Computed values

Formula & Space group & Theory & Energy of formation [eV per atom] \\
\hline
PbCd4Al12S21 & Fmm2 & r2SCAN+rVV10 & -1.1 \\
CsRu2Ir2Ga2As2 & P-4m2, no. 115 & DFT (r2SCAN) & -0.3 \\
SbB3O6 & R32, no. 155 & hybrid DFT (HSE06) & -2.2 \\
Y2Zn3N4 & P21/m, no. 11 & DFT (r2SCAN) & -0.9 \\
NiPtO3 & R-3, no. 148 & r2SCAN+U & -0.9 \\
TlBiO2 & C2/c & DFT (r2SCAN) & -1.1 \\
Y2Po3 & Fddd, no. 70 & DFT (r2SCAN) & -1.4 \\
Co2Ni & Pnma, no. 62 & DFT (r2SCAN) & 0.0 \\
Rb5Mn2O8(O2)2 & C2/m, no. 12 & DFT (r2SCAN) & -1.5 \\
Sc12Hf6Ti6C17 & P-3m1, no. 164 & DFT (r2SCAN) & -0.8 \\
BaCaPd4Si4 & P4/mmm, no. 123 & DFT (r2SCAN) & -0.7 \\
VWAs4 & C2/m, no. 12 & OFR2 & -0.3 \\